Computed values

YSc2In3N6 [Pmmm], P substituting for N (next to 2 In and 4 Sc), 1 in 12; DD-r²SCANH; calculated widest gap near the Fermi level: 0.615 eV; calculated gap between filled and empty levels: 0.615 eV
Cd7S2Te5 [R3m, #160]; DFT-r2SCAN; calculated widest gap near the Fermi level: 0.581 eV; calculated gap between filled and empty levels: 0.581 eV